Computed values

We ran PBEsol+DMFT on a (1 0 0)-oriented Fe8Ni surface [I4/mmm] (t_film = 8.4 Å) and found that its largest local d moment surviving at long times in the paramagnet is 2.757 μB and its largest unscreened (instantaneous) d-shell local moment is 2.898 μB.
We ran PBEsol+DMFT on Ta4Mo [R-3m] and found that its largest local d moment surviving at long times in the paramagnet is 0.000 μB, its largest unscreened (instantaneous) d-shell local moment is 1.719 μB and its m*/m_band is 1.014.
When Sn substituting for Si in Mn5Si3 [P63/mcm] (1 in 12) is calculated with PBEsol+DMFT, the largest local d moment surviving at long times in the paramagnet is 3.004 μB and the largest unscreened (instantaneous) d-shell local moment is 3.286 μB.
When Ti2Mn2Ir2GaSi [P-4m2] is calculated with PBEsol+DMFT, the largest local d moment surviving at long times in the paramagnet is 0.552 μB and the largest unscreened (instantaneous) d-shell local moment is 1.897 μB.